Simulation summary

[r²SCAN] Sc7In2B10Bi (P3m1): bulk modulus K = 112 GPa
[r2SCANh] La4Mo6O23Te (P1): theoretical VBM–CBM gap = 2.7 eV
[r²SCAN] Zr3SnN2 (P63/mmc): ρ = 7.54 g cm⁻³, atomization energy per atom = 6.44 eV/atom, density of states at the Fermi level = 0.287 per eV per atom
[PBEsol] CaZr2N3 (I4/mmm): cell volume per atom = 12 Å^3/atom
[rev-vdW-DF2] BiSn5Se6 (Amm2), (031) surface: γ_surf = 0.4 J m-2
[HSE06] NaCu3Hf2O6 (C2/m): theoretical Eg^dir = 3.74 eV, bandgap calculated with spin–orbit coupling (SOC) = 3.68 eV
[the study of adsorption in HSE06+D4 (starting from r2SCAN's structures)] Ga5O6(BO3) (Cmc2_1), (0 1 0) face (remark: at this coverage): adsorption energy ΔE_H calculated with HSE06+D4 = 0.54 eV
[r²SCAN] IrPtCu2Be4 (I4/mmm): cell volume per atom = 10 Å^3/atom